hydroxylated α-cristobalite SiO2(101) with 4.9 single silanols per nm², etch step (*CH2)2(*O)SiF + H(g) → (*CH2)(*O)SiHF + *CH2• (H• breaking the Si-C back bond, from the Si side; CH2 in place of two of the site's O neighbours), periodic surface cell, 1.63 nm² in area
functional: rev-vdW-DF2//r2SCAN+rVV10
remark: not checked against measurements
ΔE_ads before reaction (negative if bound): -0.10 eV